Computed values

Formula; Space group; Case; Method; Remark; Result
BiCuF6; C2/m; -; r2SCAN+rVV10; -; "shortest Cu–F bond length 1.86 angstrom; shortest Bi–F bond length 2.24 angstrom"
BaMgSi; P4/nmm; (101) surface, ending in Ba over Mg; r2SCAN; -; mean in-plane tensile surface stress 1.1 N/m
rutile NiF2; P42/mnm; (100) surface, ending in F over Ni; r2SCAN+U; -; surface energy σ 0.86 J/m^2
zincospiroffite (Zn2Te3O8); -; tellurium-on-zinc antisite (Te_Zn), in the growth regime where the defect forms most readily; r2SCAN with HSE06 band edges; further charges may be stable; "defect formation energy at the valence band maximum (q = +2) -3.06 eV; defect formation energy at the valence band maximum (q = +1) 0.32 eV; defect formation energy at the valence band maximum (q = 0) 2.03 eV; defect formation energy at the valence band maximum (q = -1) 5.04 eV; defect formation energy at the valence band maximum (q = -2) 7.73 eV"
(001) La15GdO24 surface; C2; terminated by La3GdO6 over LaO2, from the bulk band edges; r2SCAN; -; VBM depth below vacuum 4.50 eV
NiAs-type MnSb; P63/mmc; (10-12) surface, ending in Sb over 2 Mn; r2SCAN; -; workfunction 4.38 eV
BaCuScS3; Cmcm; missing barium atom (V_Ba), in the growth regime where the defect forms most readily; r2SCAN with HSE06 band edges; -; midgap formation energy -0.17 eV
Zn2GeSiP4; I-4; missing silicon atom (V_Si); r2SCAN with HSE06 band edges; -; "number of unpaired electrons in the +2 charge state 0.00; number of unpaired electrons in the +1 charge state 1; number of unpaired electrons in the 0 charge state 0.00; number of unpaired electrons in the -2 charge state 0.00; number of unpaired electrons in the -3 charge state 1"
PrAgPb; P63mc; (10-12) surface, ending in half a plane of Ag over Pb and 2 Pr; r2SCAN; -; workfunction 3.35 eV
(001) Cs2MgCl4 surface; Pnma; terminated by Cs over 2 Cl, from the bulk band edges; r2SCAN+rVV10; -; electron affinity (EA) 0.98 eV
(11-2) lanthanum orthoantimonate surface; P2_1/c; terminated by half a plane of O over O, 2 O, half a plane of O and Sb2O; r2SCAN; -; O surface-atom displacement along the outward normal, referenced to the slab center -1.77 angstrom
(110) Ca5Ga3 surface; I4/mcm; terminated by Ga over Ca4Ga2; r2SCAN; -; workfunction 3.67 eV
(10-11) Ba2MnIr3O12 surface; R-3m; terminated by 3 O over MnIr2; r2SCAN; -; workfunction 5.24 eV
GaSe2; P1; oxygen substituting for selenium (O_Se), Wyck. 1a, frac. coords. 0.84 0.42 0.97; r2SCAN+rVV10 with HSE06 band edges; -; "charge-state transition level (0/-1) referenced to the VBM 1.23 eV; charge-state transition level (0/-1) under the CBM 0.37 eV"
AgGa2AsSe2; I-4m2; missing selenium atom (V_Se), in the growth regime where the defect forms most readily; r2SCAN+rVV10 with HSE06 band edges; -; "defect formation energy at the valence band maximum (q = +2) 2.18 eV; defect formation energy at the valence band maximum (q = +1) 2.39 eV; defect formation energy at the valence band maximum (q = 0) 1.68 eV; defect formation energy at the valence band maximum (q = -1) 2.31 eV; defect formation energy at the valence band maximum (q = -2) 3.33 eV"
AgPdZr2F11; C2/m; neutral Ag vacancy, Ag-rich; r2SCAN; -; E_form 0.87 eV